Simulation summary

P42/nmc tetragonal Hf$_{0.5}$Zr$_{0.5}$O$_{2}$, Gd on 12.5% of cation sites, compensating O vacancies on 3.12% of O sites, in-plane lattice fixed to the polar phase's (111) plane at -2% biaxial strain, most stable orientation of this phase, one Hf$_{14}$Zr$_{14}$Gd$_{4}$O$_{62}$ special quasirandom structure by DFT (r2SCAN) (remark: the same calculation in r2SCAN+rVV10 missed its lab check; the tetragonal cell is distorted, and is tetragonal only on average; nearer to cubic than to tetragonal) → mean static dielectric constant at fixed strain 29.1, static permittivity normal to the film at fixed strain, with its fourfold axis at about 55° to the film's normal 32.4, lowest principal static κ at fixed strain 25.5, intermediate principal clamped static permittivity ε^S 28.4, greatest principal value of the static relative permittivity tensor at zero strain change 33.5
gas-phase dissociation SnMeI2⁻ → SnMeI + I⁻ by ωB97M-V//ωB97X-D3(BJ) (remark: not checked against measurements) → dissociation energy at 0 K 1.67 eV
GaAs (space group F$\bar{4}$3m), [111] compression with full transverse and shear relaxation by DFT (r2SCAN) → ε$_{trans}$ along [1$\bar{1}$0] at ε$_{axial}$ = −12% 2.9 %, ε$_{trans}$ along [1$\bar{1}$0] at ε$_{axial}$ = −14% 3.7 %, ε$_{trans}$ along [1$\bar{1}$0] at ε$_{axial}$ = −16% 4.4 %, ε$_{trans}$ along [1$\bar{1}$0] at ε$_{axial}$ = −18% 5.2 %
free pair of neutral silver and gold atoms, head-on approach along the lowest potential curve found, at the stated c.m. energy by scalar-relativistic ωB97M-V (remark: not checked against measurements) → minimum interatomic separation R$_{min}$ in a collision at 1000 eV 0.749 Å, minimum interatomic separation R$_{min}$ in a collision at 3000 eV 0.551 Å